r²SCAN+rVV10 run on polar orthorhombic (Pca21) ZrO2 with Ga on 6.25% of the cation sites and compensating vacancies on 1.56% of the O sites, (001) film at +3% biaxial strain, one quasi-random Zr30Ga2O63 cell (remark: the polar phase is strongly distorted) finished: mean Bader charge of Ga = 1.99 e, mean Bader charge of Zr = 2.69 e, mean Bader charge of O = -1.34 e